DFT results

reaction of adsorbed MoF5 with adsorbed BH2 to form adsorbed MoF4 and BH2F on Mo(110); optB88-vdW//rev-vdW-DF2 (remark: this method puts whole depositions too far uphill); reaction energy relative to isolated adsorbed species, without coadsorbate interactions -0.35 eV
reaction O2* → 2 O* on Ru(0001) precovered with 1.3 dmbd per nm², 1.59 nm² cell, dmbd: 2,3-dimethylbutadiene; rev-vdW-DF2 (remark: not checked against measurements; an adsorbed state may be short-lived); reaction energy relative to isolated adsorbed species, without coadsorbate interactions -3.92 eV